Calculated properties

We ran r²SCAN on O at the Σ11 (113)[1-10] symmetric tilt grain boundary of fcc Al (one segregated atom for every 0.93 nm² of boundary) (remark: not checked against measurements) and found that its free-surface segregation energy from an interstitial site in bulk Al (negative if bound) (solute left where the cleavage finds it) is -0.55 eV.